{"formula": "delafossite silver aluminate", "sg": "R-3m", "case": "+0.75% uniaxial strain along [11-20]", "xc": "DFT-PBEsol", "remark": "doubtful", "mh* (harmonic average over directions) [mₑ]": 1.121}
{"formula": "CBr4", "sg": "I-42m", "xc": "HISS+SOC", "remark": "doubtful", "mh* (harmonic average over directions) [mₑ]": 2.531}